Simulation summary

Task: estimate the r2SCAN result for the (001) surface of CuTiF6 in P-1 (ending in half a plane of Cu over 3 F).
Answer: on-site magnetic moment μ of the outermost Cu atoms 0.77 μB